DFT results

- Pd2InS3 (P-3m1): SCAN+rVV10 electronic DOS in a window of about ±0.4 eV centered on the Fermi energy 0.417 states/eV per atom
- Ta2Nb3CN4 (P-6m2), Se substituting for N (next to 3 Nb and 3 Ta), 1 in 16: rMGGAC electronic DOS in a window of about ±0.4 eV centered on the Fermi energy 0.261 states/eV per atom
- Nb7Pt (R-3m), Pd_Pt defect, 1 in 4: HSE06 hybrid DFT electronic DOS in a window of about ±0.4 eV centered on the Fermi energy 0.615 states/eV per atom
- RuRhAl12 (Amm2): r2SCAN meta-GGA electronic DOS in a window of about ±0.4 eV centered on the Fermi energy 0.293 states/eV per atom
- RuAgO4 (C2/c), V_O[0] defect (site 2 of 2), 24-atom cell: HSE06 hybrid DFT electronic DOS in a window of about ±0.4 eV centered on the Fermi energy 0.229 states/eV per atom
- NiCu3Al2 (P3m1): BLYP+SOC electronic DOS in a window of about ±0.4 eV centered on the Fermi energy 0.503 states/eV per atom
- Pd3Ni7 (P-6m2), Ag_Ni defect (site 2 of 4), 14.3% Ag: LDA (VWN) electronic DOS in a window of about ±0.4 eV centered on the Fermi energy 1.571 states/eV per atom, spin polarization near E_F -51.91 %, net spin magnetization integrated over the cell 4.252 Bohr magnetons, maximum local spin moment 0.751 Bohr magnetons
- Mn3Si (trimanganese silicide) (Fm-3m), Zn_Si defect, 1 in 8: AM05 (remark: doubtful) electronic DOS in a window of about ±0.4 eV centered on the Fermi energy 0.952 states/eV per atom, spin polarization near E_F 75.98 %, net spin magnetization integrated over the cell 6.122 Bohr magnetons, maximum local spin moment 2.537 Bohr magnetons
- ScMo2Fe9 (R-3m): vdW-DF2 electronic DOS in a window of about ±0.4 eV centered on the Fermi energy 1.346 states/eV per atom, spin polarization near E_F -0.62 %, maximum local spin moment 1.479 Bohr magnetons
- Sr2CaPd4In3 (C222), Ba_Sr defect, 1 in 6: HSE06 hybrid DFT electronic DOS in a window of about ±0.4 eV centered on the Fermi energy 0.454 states/eV per atom
- Ca2Ag2Zn (C2/m): r2SCAN meta-GGA electronic DOS in a window of about ±0.4 eV centered on the Fermi energy 0.496 states/eV per atom
- RuO2 (P42/mnm): vdW-DF3-opt1 electronic DOS in a window of about ±0.4 eV centered on the Fermi energy 0.698 states/eV per atom